AgAuInAlS2Se2 (C2) by r2SCAN meta-GGA (remark: doubtful: the cell and its end members may not have kept one structure) => E_mix (ref. Au₂InAlS₂Se₂ and Ag₂InAlS₂Se₂, both C2) 9.728 meV per atom